Calculated properties

crystal & symmetry & system & method & result \\
\hline
ordered Ge$_{0.5}$Si$_{0.5}$O$_2$ & I4$_1$md, no. 109 & -0.5% uniaxial strain along [110] & HSE06@PBE & calculated smallest direct gap 5.012 eV \\
Sn$_5$C$_3$ & P-43m, no. 215 & - & DFT (PBEsol) & mass density 6.555 g/cm³; mean nearest-neighbour distance 2.317 Å; unit-cell parameter a 5.423 Å; avg. NN distance at the Sn site (4 neighbors) 2.407 Å \\